Calculated properties

## cubic Cu7Ag (Fm-3m, #225)
EAM (force field) results
volume: 12.7 Å³/atom

## orthorhombic BeZn3Se2Te2 (Pmm2, #25), at 3 GPa
r²SCAN results
static dielectric constant: 9.3

## Cd5HgSe4Te2 (P3m1), +1.5% uniaxial strain along [11-20]
M06-2X results
calculated band gap: 2.93 eV

## monoclinic Cd5HgO6 (C2/m, #12)
SevenNet-l3i5 (machine-learned potential) results
volume: 13.9 Å³/atom